DFT results

With rev-vdW-DF2, we obtain for the H-elimination step cyclo[CCCH2CH2CH(O)CHCH2CH2]* → cyclo[CCCH2CH2CCH(O)CH2CH2]* + H* on an Ir(211) slab (remark: not checked against measurements) an energy change of the surface reaction, each species adsorbed on its own of -0.05 eV. Calculations on the surface reaction Rh(CH2CHCH2)(ads) + O(ads) → Rh(CH2CHCH)(ads) + OH(ads) on Rh(111) with rev-vdW-DF2 (remark: this method puts whole depositions too far uphill) yield an energy change of the surface reaction, each species adsorbed on its own of 0.08 eV. Calculations on the etch step (*N)2(*NH)SiF + PF3(g) → (*N)2SiF2 + *NH(PF2) (PF3 breaking the Si-N back bond (to *NH)) on β-phase Si3N4(0001) with mixed surface termination, 6.0 NH2 plus 6.0 NH per nm² (A = 1.50 nm² per surface cell) with ωB97M-V//r2SCAN+rVV10 (remark: not checked against measurements) yield an energy of reaction, separated reactants to product of 2.76 eV. With r2SCAN+rVV10//rev-vdW-DF2, we obtain for the reaction TiF* + H* → Ti* + HF* on Si-terminated C54-TiSi2(111) (remark: this method puts whole depositions too far uphill) an energy change of the surface reaction, each species adsorbed on its own of 2.22 eV. Calculations on the etch step *Sr + *OH + HBr(g) → *Sr-Br + H2O(g) (HBr turning OH into H2O, with its Br going to Sr; once the site has reacted with 1 HBr) on clean SrO-terminated (001) surface of tetragonal SrTiO3 (A = 1.21 nm² per surface cell) with ωB97M-V//r2SCAN+rVV10 (remark: not checked against measurements) yield a reaction energy at infinite separation of both reactants and products of -1.10 eV. Calculations on the reaction SiI2* → SiI* + I* on Ni/Si-terminated NiSi(111) with optB88-vdW//rev-vdW-DF2 (remark: not checked against measurements; the surface itself rearranges; a bond is so stretched that an adsorbate may be little more than its pieces) yield an energy change of the surface reaction, each species adsorbed on its own of -0.82 eV. With optB88-vdW//rev-vdW-DF2, we obtain for the decomposition of surface-bound BH2F to surface-bound BH2 and fluorine adatom on Mo(111) (remark: not checked against measurements) an energy change of the surface reaction, each species adsorbed on its own of -0.62 eV. Calculations on the reaction AlH(CH3)2* + RuF5* → AlH(CH3)2F* + RuF4* on Al-terminated RuAl(100) with RPBE//rev-vdW-DF2 (remark: this method puts whole depositions too far uphill) yield an energy change of the surface reaction, each species adsorbed on its own of -1.91 eV. With RPBE//r2SCAN+rVV10, we obtain for the reaction I* + H* → HI(g) (recombinative desorption) at the two atoms of one dimer (Ge-I and Ge-H) on otherwise clean silicon (001)-(2×1) surface (lateral cell area of 2.36 nm²) (remark: not checked against measurements) an energy change of reaction, final state = separated products of 1.55 eV, a reaction energy with products still adsorbed of 1.45 eV and a desorption energy of the gas-phase product of 0.10 eV. With optB88-vdW//rev-vdW-DF2, we obtain for the reaction between adsorbed H2O and one oxygen adatom forming 2 surface-bound OH species on the (0001) face of ruthenium (remark: not checked against measurements) an energy change of the surface reaction, each species adsorbed on its own of 0.21 eV. Calculations on the reaction [CH3O3S]* + HfCp(NMe2)3 → NMe2* + [CH3O3S]Hf(C5H5)(NMe2)2* (HfCp(NMe2)3 = (cyclopentadienyl)tris(dimethylamido)hafnium) at a full inhibitor layer of methanesulfonic acid (bound by MeSO3H + OH* → CH3SO3* + H2O; 4.2 per nm²) on a-HfO2 with an OH site density of 6.7 sites/nm² (slab cell with a surface area of 1.19 nm²) with rev-vdW-DF2//r2SCAN+rVV10 (remark: not checked against measurements; in the adsorbed product the ligand only bridges to the surface; one patch of a glass that a learned potential made; other bonds change too) yield a reaction energy to the adsorbed products, relative to the separated reactants of -0.03 eV. Calculations on the reaction Si-N + HCl → Si-Cl + H-N of one molecule with one Si-N bond in a-SiOCN (11 at.% H, Si40O40N18C10H14 supercell) (lowest value found among bonds of this type) with PBE0-D3(BJ) on r2SCAN+rVV10 geometries (remark: the same calculation in r2SCAN+rVV10 missed its lab check on reaction energies; the glass is a bond-switching model) yield a Δ_rE relative to the infinitely separated molecule and glass, negative if exoergic of -1.12 eV. Calculations on the reaction cyclo[C(CHCH3)CHCHCHCH]* → cyclo[C(CHCH2)CHCHCHCH]* + H* on Ru/Si-terminated CsCl-type RuSi(110) with RPBE//rev-vdW-DF2 (remark: not checked against measurements) yield an energy change of the surface reaction, each species adsorbed on its own of 0.44 eV. Calculations on the reaction TaCp2* → Ta(cyclo[CCHCHCHCH])(Cp)* + H* on Si-terminated TaSi2(10-12) with optB88-vdW//rev-vdW-DF2 (remark: this method puts whole depositions too far uphill) yield an energy change of the surface reaction, each species adsorbed on its own of -0.87 eV. Calculations on the reaction Cu(acac)* + O* → Cu* + CH3C(O)2CHC(CH3)O* on Cu(111) (acac: acetylacetonate) with optB88-vdW//rev-vdW-DF2 (remark: this method puts whole depositions too far uphill) yield an energy change of the surface reaction, each species adsorbed on its own of 0.87 eV. Calculations on the reaction MoO* → Mo* + O* on Mo/N-terminated β-Mo2N(001) with optB88-vdW//rev-vdW-DF2 (remark: this method puts whole depositions too far uphill) yield an energy change of the surface reaction, each species adsorbed on its own of 0.77 eV. With rev-vdW-DF2, we obtain for the reaction Ta(NH2)Br* → Ta(NH)Br* + H* on N-terminated ε-TaN(10-11) (remark: this method puts whole depositions too far uphill) an energy change of the surface reaction, each species adsorbed on its own of -0.99 eV. Calculations on the reaction SiOCH(CH2N(CH3)2)(CH3)* → dmap* + Si* on Ni-terminated δ-Ni2Si(100) (axes b < a < c) (dmap: 1-dimethylamino-2-propoxide) with RPBE//rev-vdW-DF2 (remark: not checked against measurements; the surface itself rearranges) yield an energy change of the surface reaction, each species adsorbed on its own of 0.35 eV. Calculations on CH3CH2C* → CH3CHC* + H* on the Al-terminated Al3Ti(110) surface with RPBE//rev-vdW-DF2 (remark: not checked against measurements) yield an energy change of the surface reaction, each species adsorbed on its own of 0.49 eV. With r2SCAN+rVV10//rev-vdW-DF2, we obtain for CCCC* dissociation into CCC* and C* on the Al/Co-terminated CoAl(110) surface (remark: not checked against measurements; the energy of spin polarization is rev-vdW-DF2's; the program warned about an electronic state; the slab's lower magnetic state isn't used) an energy change of the surface reaction, each species adsorbed on its own of 0.12 eV. Calculations on the reaction HfCl4 → HfCl3* + Cl* at a full inhibitor layer of butanethiol (bound by BuSH → C4H9S* + H*; 2.5 per nm²) on bare (100) face of TiC (slab cell with a surface area of 1.21 nm²) with r2SCAN+rVV10 (remark: not checked against measurements) yield a reaction energy to the adsorbed products, relative to the separated reactants of -1.81 eV. Calculations on Ni–CO bond cleavage in adsorbed Ni(CO), giving Ni* + CO*, on Ni(111) with rev-vdW-DF2 (remark: this method puts whole depositions too far uphill) yield an energy change of the surface reaction, each species adsorbed on its own of -0.03 eV. Calculations on SiClOC(CH3)(CHC(CH3)(O))* → acac* + SiCl* on Co/Si-terminated CoSi(100) (acac: acetylacetonate) with r2SCAN+rVV10//rev-vdW-DF2 (remark: not checked against measurements; the slab's lower magnetic state isn't used) yield an energy change of the surface reaction, each species adsorbed on its own of 0.42 eV. Calculations on the reaction P-O + H2O → P-OH + H-O of one molecule with one P-O bond in BPSG with an atomic ratio B:P:Si = 3:2:14 (modeled as Si28B6P4O75) (lowest value found among bonds of this type) with PBE0-D3(BJ) on r2SCAN+rVV10 geometries (remark: the same calculation in r2SCAN+rVV10 missed its lab check on reaction energies; the glass is a bond-switching model) yield a Δ_rE relative to the infinitely separated molecule and glass, negative if exoergic of -0.71 eV.